Calculated properties

| compound | symmetry | functional | remark | CBM effective mass [mₑ] |
|---|---|---|---|---|
| In$_{2}$AlGaSe$_{4}$ | P1 | DFT-PBEsol | - | 0.24 |
| PbLaNaSeTe2 | Cmcm | DFT (r2SCAN) | - | 0.42 |
| KRbNa$_{2}$S$_{2}$ | P4mm | WC | - | 0.28 |
| CsKAuSb | P2$_{1}$/m | r²SCAN+D3(BJ)-ATM | - | 0.43 |
| La$_{2}$YAlO$_{6}$ | R$\bar{3}$ | DFT-PBEsol | doubtful | 2.59 |
| CdPb$_{3}$Te$_{4}$ | Pmm2 | v2-sregTM | - | 0.24 |
| Mg$_{2}$PbSnSe$_{4}$ | P2/m | hybrid DFT (HSE06) | doubtful | 0.23 |
| BiSbIn$_{2}$O$_{6}$ | Pmn2$_{1}$ | DFT-PBEsol | - | 0.62 |
| ZnGa2SeSTe2 | P1 | DFT (r2SCAN) | - | 0.17 |
| Rb$_{2}$Na$_{2}$MgZn$_{3}$As$_{4}$ | Fmm2 | DFT (r2SCAN) | - | 0.11 |
| Sr$_{2}$Li$_{2}$SSeF$_{2}$ | P4mm | EV93 | - | 0.57 |
| HfZrTiS6 | R3, no. 146 | r²SCAN+D3(BJ) | - | 0.70 |
| BaHCl$_{2}$ | P2/m | DFT-PBEsol | - | 0.64 |
| NaKSeS | P3m1 | DFT-PBEsol | - | 0.23 |
| KLiCdO$_{2}$ | P3m1 | r²SCAN+D4 | - | 0.34 |
| ZnAl2Te4 | I-4 | DFT (LDA) | - | 0.31 |
| Cs3Au2Br | Immm | LAK | - | 0.51 |
| KLiSnS2 | C2/m | DFT (r2SCAN) | - | 0.34 |
| ZnAl$_{2}$TiO$_{6}$ | R3 | DFT (LDA) | doubtful | 2.79 |
| CsRbInBr$_{5}$ | Pmmm | DFT (r2SCAN) | - | 0.51 |
| InAlO$_{3}$ | Pmn2$_{1}$ | DFT (r2SCAN) | - | 0.39 |
| magnesium metagermanate | C2/m | SCAN+rVV10 | - | 0.36 |
| Pb$_{5}$GeSe$_{6}$ | C2/m | DFT (r2SCAN) | doubtful | 0.14 |
| B5N2P2As | I-4m2 | optB88-vdW | - | 0.29 |